Simulation summary

[RPBE] interstitial C at the asymmetric 52.2° grain boundary (3 -4 0)/(2 -11 10) (Σ75) in fcc Rh, site ranked 2 of 141 from the most stable by a learned potential, 0.92 solute atoms per nm² (remark: not checked against measurements): segregation energy relative to the most stable bulk Rh site (negative = bound) = -0.59 eV
[TASK on r²SCAN+rVV10 geometries] 2H-phase MoS2 (P63/mmc) with 6.25% substitution of Br for S (dopant density 2.3×10²¹ cm⁻³), layered crystal in bulk form, neutral dopant superlattice, r2SCAN+rVV10 cell parameters of the undoped host, SOC excluded (remark: not checked against measurements; its carriers are neither clearly free nor bound): computed majority-spin in-gap impurity band centroid above the valence band edge = 1.02 eV, computed low-energy edge of the spin-majority impurity band (IB) in the forbidden gap, measured from the VB top = 0.62 eV, computed upper edge of the majority-spin impurity band in the gap, measured from the valence band maximum = 1.47 eV, filling fraction of the dopant-induced majority-spin band in the gap = 72 %, Br contribution to the majority-spin impurity band in the band gap = 10 %, weight of the majority-spin in-gap impurity band on the neighbors of Br = 74 %
[HSE06 (partly with r²SCAN force constants) + T-matrix and Boltzmann transport] aluminium antimonide (AlSb), P at the Sb position (PSb), with 1 × 10²⁰ cm⁻³ of charge-neutral defects (remark: the same calculation in r2SCAN missed its lab check): mode-averaged phonon scattering rate at 0.5 THz due solely to defect-induced mass disorder = 0.033 ns⁻¹, mode-averaged phonon scattering rate at 1 THz due solely to defect-induced mass disorder = 0.54 ns⁻¹, mode-averaged phonon scattering rate at 1.5 THz due solely to defect-induced mass disorder = 3.2 ns⁻¹, mode-averaged phonon scattering rate at 2 THz due solely to defect-induced mass disorder = 14 ns⁻¹, mode-averaged phonon scattering rate at 3 THz due solely to defect-induced mass disorder = 69 ns⁻¹
[r²SCAN ΔSCF] bixbyite yttrium(III) oxide, H-F pair (H_i–F_O), charge 0, atom: Y with 1 H at 2.18 Å, 5 O at 2.22 to 2.36 Å and 1 F at 2.55 Å, 2.2 Å from the defect (remark: such values missed their lab check, which had only other elements): Y 3d core-level shift relative to the same site in the perfect crystal = 0.02 eV, Y 3d core-level binding energy shift relative to the average over Y sites in the perfect crystal = -0.01 eV, Y 3d initial-state CLS vs. the equivalent site in defect-free bulk = 0.10 eV, final-state relaxation contribution to the Y 3d BE shift from the perfect-lattice value at the same site = -0.08 eV
[PBEsol ΔSCF on r²SCAN geometries] zinc-blende GaAs (F-43m), As on Ga's site next to O on As's site, charge +1, atom: O with 3 Ga at 1.99 to 2.00 Å, part of the defect (remark: such values missed their lab check; one k-point can split like atoms by about 0.3 eV; less sure, as charge may have moved towards the hole): O 1s core-level binding energy shift relative to substitutional O on the As site in charge state +1 = -0.12 eV
[transition-state theory on r²SCAN+rVV10] β-Si3N4(0001) with 6.0 OH and 6.0 NH per nm², reaction O-[C4H12NSi]* + Hf(NMe2)4 → O-Hf(NMe2)3* + [C4H12NSi]NMe2 (Hf(NMe2)4 = tetrakis(dimethylamido)hafnium) at a full inhibitor layer of bis(dimethylamino)dimethylsilane (bound by SiMe2(NMe2)2 + H* → SiC4H12N* + C2H7N; 2.0 per nm²), 1.50 nm² cell, gas at 10 Pa (remark: not checked against measurements; from a constrained structure, not a true saddle; the final products' energy is unknown; the slab has a lower form; with estimated vibrations): log10 of net reaction events per site per second at 150 °C, disregarding competing reactions = -37.6, log10 of net reaction events per site per second at 250 °C, disregarding competing reactions = -31.0, log10 of net reaction events per site per second at 350 °C, disregarding competing reactions = -26.5
[B2GP-PLYP-D3(BJ)//ωB97X-D3(BJ)] the gas-phase dissociative electron attachment e⁻ + MeCHO → CH3CO + H⁻, parent molecule: acetaldehyde (remark: not checked against measurements): thermochemical onset at 0 K = 3.16 eV
[rev-vdW-DF2] clean Ru(0001), band of the symmetric N-H stretch of NH2 bonded to two Ru (one mode per cell) at the reacting site after the step NH3 → NH2* + H* (NH3 dissociates at a bond to H), simulation cell of 1.0 nm² (remark: such values missed their lab check in r2SCAN+rVV10; the product may have lower forms): harmonic frequency = 3298 cm⁻¹